## ZrO2 (polar orthorhombic, Pca2_1) co-doped with Y on 6.25% and Ce on 3.12% of cation sites, with charge-compensating vacancies on 1.56% of the O sublattice, zero pressure, single Zr29Y2CeO63 SQS realization, uniform (no nucleation or domain walls) switching through the tetragonal phase
r²SCAN+rVV10 results
mean anion displacement relative to the cations: 0.503 Å
effective charge of an anion over its travel: -1.97 e

## Ir vacancy in the (311) surface of fcc Ir, ideal, unreconstructed surface
DFT-PBEsol results
remark: not checked against measurements
E_form vs. bulk: 0.65 eV